Computed values

| Formula | Symmetry | Case | Theory | Remark | Result |
|---|---|---|---|---|---|
| clean Sc2O3(111), bixbyite (D5_3) structure | - | top Sc atom (originally bonded to 5 O) carrying 3 Me2amd (the surface has 3 H on its O atoms; Me2amd = N,N'-dimethylacetamidinate), 1.67 nm² slab cell | r2SCAN+rVV10 | a state may be metastable | Bader charge q of the scandium atom 2.09 e; total ligand charge from Bader analysis -2.17 e; outward movement of the Sc atom 1.80 Å; shortest bond length between the Sc atom and the surface 1.98 Å; residual coordination number of the Sc atom to the surface 2 |
| rhodium silicide | Pnma, #62 | interstitial I (I_i), I at its most stable position, relative to I2 gas | PBEsol on rescaled r2SCAN geometries | not checked against measurements; the lowest interstitial has a host atom off its site, which may take a high barrier to reach; the small cell strains the interstitial, raising its energy | energy of solution ΔE_sol (ZPE not included) 5.82 eV; ΔE_sol (with r2SCAN ZPE correction) 5.85 eV |
| shorted capacitor of polar (Pca21) Hf0.5Zr0.5O2 (001) on Ti-ended TiN(111) and under Au(111) | - | 8 cation planes thick, ordered alloy, rock-salt TiN and fcc Au strained to fit the film, abrupt single-domain model, polarization counted from cubic fluorite, polarized toward the top interface, at the interface that the polarization points away from | r2SCAN+rVV10 | not checked against measurements; an electrode reconstructed | areal density of Hf(film)–Ti(electrode) contacts 13.9 per nm²; min. contact length (film Hf to electrode Ti) 2.99 Å; mean interfacial bond length between film Hf and electrode Ti 3.50 Å |
| diamond cubic Si | Fd-3m | Mn on Si's site, charge +1, 2 unpaired electrons | r2SCAN | - | distance of the manganese atom from its nominal lattice position 0.03 Å |